DFT results

crystal	symmetry	theory	result
CoGa2GeO6	C2/c	r2SCAN+U	mean spins with what they induce (Co) 3 μB
Ag2Br2F	Pnma, no. 62	r²SCAN	volume 22 Å³ per atom
RuMo2Te4	P1, no. 1	HSE06	computed band gap 0.5 eV
V4Ru5Ir	C2/m, no. 12	r²SCAN	electrons per atom (filled shells, V 3d) 3.8; band centre from the Fermi level (filled shells, V 3d) -2.71 eV; electrons per atom (filled shells, Ru 4d) 7.3; band centre from the Fermi level (filled shells, Ru 4d) -3.24 eV; electrons per atom (filled shells, Ir 5d) 7.9; band centre from the Fermi level (filled shells, Ir 5d) -3.80 eV
LaRuSi2	P2_1/m, no. 11	r²SCAN	volume 19 Å³ per atom
BaMg11Au	C2/m, no. 12	r²SCAN	field gradient Vzz (Ba) 3.61 ×10²¹ V/m²; field gradient's asymmetry (Ba) 0.12; quadrupole coupling size (Ba) 20.6 MHz; highest NQR line (Ba) 10.3 MHz
RbMgScCl6	P-31c, no. 163	r2SCAN+rVV10	mean Bader charge (Rb) 0.89 e; mean Bader charge (Mg) 1.74 e; mean Bader charge (Sc) 2.03 e; mean Bader charge (Cl) -0.78 e
Ti2Co3Si	P6_3/mmc, no. 194	r²SCAN	computed band gap 0.0 eV
KH2ICl8	P-1	r2SCAN+rVV10	formation energy -0.7 eV per atom
TaIrCu	Imm2, no. 44	r²SCAN	elastic constant (C11) 357 GPa; elastic constant (C12) 226 GPa; elastic constant (C13) 136 GPa; elastic constant (C22) 327 GPa; elastic constant (C23) 220 GPa; elastic constant (C33) 454 GPa
KTl2UI6	R3	r2SCAN+U	magnetisation 0.071 T
C20H28CuNa2O26	C2/m, no. 12	r2SCAN+rVV10	electron density of states mass 12 m_e; effective density of conduction states at 300 K 1.1e+21 per cm³; distance to the next conduction band of its spin 0.30 eV; distance to the conduction bottom of the other spin 0.31 eV; hole density of states mass 13 m_e; effective density of valence states at 300 K 1.2e+21 per cm³
C21H12ClN3O	P-1, no. 2	r2SCAN+rVV10	field gradient Vzz (O) 17.7 ×10²¹ V/m²; field gradient's asymmetry (O) 0.56; quadrupole coupling size (O) 10.9 MHz; highest NQR line (O) 3.11 MHz; field gradient Vzz (Cl) 34.5 ×10²¹ V/m²; field gradient's asymmetry (Cl) 0.12
KBiZn4O7	P6_3mc, no. 186	r²SCAN	quadrupole coupling size (Bi) 11.2 MHz; highest NQR line (Bi) 1.87 MHz
Rb2CdSbH	P2_1/m, no. 11	r2SCAN+rVV10	nearest neighbours (Cd–H) 1.87 Å; nearest neighbours (Cd–Sb) 2.78 Å; nearest neighbours (Rb–H) 2.91 Å
Pt5InBi	P4/mmm, no. 123	r²SCAN	electrons per atom (filled shells, Bi 6s) 1.7; band centre from the Fermi level (filled shells, Bi 6s) -11.88 eV; electrons per atom (filled shells, Bi 6p) 3.2; band centre from the Fermi level (filled shells, Bi 6p) -4.24 eV